At the r²SCAN level, the 119Sn Mössbauer spectrum of Au2Zn3Sn2 [P63/mmc] shows a chemical isomer shift of tin relative to SnO2 or CaSnO3 of 2.37 mm/s, a QS(Sn) of -0.09 mm/s, a Sn-site V_zz of 1.13 ×10²¹ V/m² and a Sn-site field-gradient asymmetry parameter of 0.00. At the r2SCAN+rVV10 level, the 119Sn Mössbauer spectrum of HfSnS3 [Pnma] shows a chemical isomer shift of tin relative to SnO2 or CaSnO3 of 3.41 mm/s, a QS(Sn) of 1.11 mm/s, a Sn-site V_zz of -12.5 ×10²¹ V/m² and a Sn-site field-gradient asymmetry parameter of 0.65.